DFT results

DFT (PBEsol) predicts that a film with its surfaces parallel to the (101) planes of Co2PtNi2Al5 (film thickness ~8 Å, plane indexed on the ordered lattice, Si replacing the outermost Al atoms) has a calculated VBM–CBM gap of 0.00 eV.
HSE06 hybrid DFT gives Mn2Fe2Pd3 (Imm2) a calculated VBM–CBM gap of 0.00 eV.
HISS+SOC gives a film with its surfaces parallel to the (100) planes of ScAuAg (t ≈ 9 Å, outermost Ag atoms replaced with Zn) a calculated VBM–CBM gap of 0.00 eV.
BEEF-vdW gives Ta4V4GaGe3 (P2/m) a calculated VBM–CBM gap of 0.00 eV.